hybrid DFT (HSE06) predicts that a pair made of P substituting for Si and Ga substituting for Si (P_Si–Ga_Si) in alpha-quartz SiO₂ (space group #154) (charge -1, spin 1/2, about C1 symmetry, nucleus: O with 1 P at 1.54 Å and 1 Ga at 1.83 Å, 1.54 Å from the atom with the most spin) (remark: this charge is never the stable one) has an integrated p spin density inside the atomic PAW sphere of 0.026 electrons.